First-principles data

binary-encounter-Bethe (BEB) theory on Hartree-Fock orbitals with an ωB97M-V threshold predicts that gaseous Hf(CF3)(NMe2)3 (name: tris(dimethylamido)(trifluoromethyl)hafnium) (remark: not checked against measurements) has a total ionization cross section at an incident electron energy of 70 eV of 30.2 Å², a total ionization cross section at an incident electron energy of 100 eV of 30.2 Å², a total ionization cross section at an incident electron energy of 200 eV of 25.0 Å², a total ionization cross section at an incident electron energy of 500 eV of 15.2 Å² and a total ionization cross section at an incident electron energy of 1000 eV of 9.33 Å².